crystal & space group & system & theory & isotropic ¹⁷O hyperfine coupling a [MHz] & axial ¹⁷O hyperfine coupling b (A∥ = a + 2b) [MHz] & net spin on the atom (in its Voronoi cell) [electrons] \\
\hline
monoclinic hafnium(IV) oxide & P2$_{1}$/c, monoclinic & tantalum–sulfur complex (TaHf–SO), charge 0, spin 1/2, on the O site with 3 Hf at a mean 2.08 Å, about C1 symmetry, nucleus: O with 2 Hf at 2.06 to 2.08 Å and 1 Ta at 2.10 Å, 2.1 Å from the atom with the most spin & PBEsol on HSE06 geometries & 2.62 & -3.73 & 0.048 \\